Computed values

Task: estimate the r2SCAN+U result for MnF3 [P6/mmm].
Answer: net magnetic moment 1.00 μB/atom

Q: What does HSE give for NbScSrBaO6 [P42/m]?
A: The net magnetic moment is 0.00 μB/atom.

Task: estimate the r2SCAN+rVV10 result for CuLiS [Cmme].
Answer: net magnetic moment 0.00 μB/atom

Task: estimate the r2SCAN+U result for MnBr [C2/m].
Answer: net magnetic moment 0.00 μB/atom

Task: estimate the r²SCAN result for CsCr5Se8 [Immm].
Answer: net magnetic moment 0.00 μB/atom

Task: estimate the r2SCAN+rVV10 result for Co3As2O8 [R-3m].
Answer: net magnetic moment 0.00 μB/atom

Q: What does r²SCAN give for U9C3P2S4 [P31m] (remark: the magnetic order is undecided)?
A: The net magnetic moment is 0.39 μB/atom.

Task: estimate the GGA-PBE result for Y2O2CN2 [P-3m1].
Answer: net magnetic moment 0.00 μB/atom

Q: What does r2SCAN+U give for MnTl3F5 [P63/mcm]?
A: The net magnetic moment is 0.00 μB/atom.

Task: estimate the r2SCAN+rVV10 result for PbSrBr4 [P21].
Answer: net magnetic moment 0.00 μB/atom

Task: estimate the r2SCAN+rVV10 result for RuNbSb half-Heusler.
Answer: net magnetic moment 0.00 μB/atom

Task: estimate the r²SCAN result for Mo2Ag6O7ClF3 [P3m1].
Answer: net magnetic moment 0.00 μB/atom

Task: estimate the r2SCAN+rVV10 result for WMo2S4 [C2/m].
Answer: net magnetic moment 0.00 μB/atom

Q: What does r2SCAN+U give for V2AsF3 [I4/mmm]?
A: The net magnetic moment is 0.00 μB/atom.

Task: estimate the r2SCAN+U result for NiO2H [P21].
Answer: net magnetic moment 0.25 μB/atom

Q: What does r²SCAN give for LiLaTl [P-62m]?
A: The net magnetic moment is 0.00 μB/atom.

Task: estimate the GGA-PBE result for CoNa3O4 [I-42m].
Answer: net magnetic moment 0.00 μB/atom

Task: estimate the GGA-PBE result for LaNaO2 [R-3m].
Answer: net magnetic moment 0.00 μB/atom

Q: What does r²SCAN give for AuCu4Tm [F-43m] (remark: 4f moments left out)?
A: The net magnetic moment is 0.00 μB/atom.

Q: What does r²SCAN give for Al2ZnCu3Mn2 [P-4m2]?
A: The net magnetic moment is 0.96 μB/atom.

Task: estimate the r²SCAN result for Cu4Ho2Ge3Si [P4mm] (remark: 4f moments left out).
Answer: net magnetic moment 0.00 μB/atom

Q: What does r²SCAN give for Co8Ta4Hf7 [I4/mmm]?
A: The net magnetic moment is 0.00 μB/atom.

Q: What does GGA-PBE give for Gd6SiSb2 [P-62m]?
A: The net magnetic moment is 5.23 μB/atom.

Q: What does r2SCAN+rVV10 give for AcAlCl6 [C2]?
A: The net magnetic moment is 0.00 μB/atom.

Task: estimate the r2SCAN+rVV10 result for RbOH·4H2O [Cmm2].
Answer: net magnetic moment 0.00 μB/atom

Task: estimate the r²SCAN result for IrTiRb2O6 [Cmc21].
Answer: net magnetic moment 0.00 μB/atom

Task: estimate the HSE result for AlAgSiTe4 [I-4].
Answer: net magnetic moment 0.00 μB/atom

Q: What does r²SCAN give for LiLa2NiO5 [Ima2]?
A: The net magnetic moment is 0.00 μB/atom.

Task: estimate the HSE06+D3 result for ZrLi2F6 [R-3].
Answer: net magnetic moment 0.00 μB/atom

Task: estimate the GGA-PBE result for α-cristobalite SiO2.
Answer: net magnetic moment 0.00 μB/atom

Task: estimate the r2SCAN+U result for MnBa3O4 [P-1].
Answer: net magnetic moment 0.00 μB/atom

Task: estimate the r2SCAN+rVV10 result for Ni3ZnK2Se4 [C2].
Answer: net magnetic moment 0.00 μB/atom